[r2SCAN+rVV10] β-Si3N4(0001) (NH2: 6.0 nm⁻², NH: 6.0 nm⁻²), band of the N-H stretch of hydrogen-bonded NH bonded to two Si (2 modes per cell) at the reacting site after the step N-H* + SiMe2(NMe2)2 → N-SiMe2(NMe2)* + HNMe2, 1.5 nm² cell (remark: such values missed their lab check in r2SCAN+rVV10; the product may have lower forms; rough for a hydrogen-bonded group): anharmonic frequency (Morse estimate) = 3141 cm^-1
[r2SCAN+rVV10] α-cristobalite SiO2(101) with 4.9 single silanols per nm², band of the O-H stretch of weakly hydrogen-bonded OH bonded to Si (2 modes per cell) at the reacting site after the step O-H* + Si(nPr)Cl3 → O-Si(nPr)Cl2* + HCl, 1.6 nm² cell (remark: such values missed their lab check in r2SCAN+rVV10; the product may have lower forms; rough for a hydrogen-bonded group): anharmonic frequency (Morse estimate) = 3544 cm^-1
[r2SCAN+rVV10] hydroxyl-terminated α-Al2O3(0001) (15.3 μ-OH/nm²), band of the O-H stretch of OH bonded to two Al (mixed with the O-H stretch of weakly hydrogen-bonded OH bonded to two Al; one mode per cell) at the reacting site after the step O-H* + SiH2Cl2 → O-SiH2Cl* + HCl, 1.4 nm² cell (remark: such values missed their lab check in r2SCAN+rVV10; the product may have lower forms; rough for a hydrogen-bonded group): anharmonic frequency (Morse estimate) = 3590 cm^-1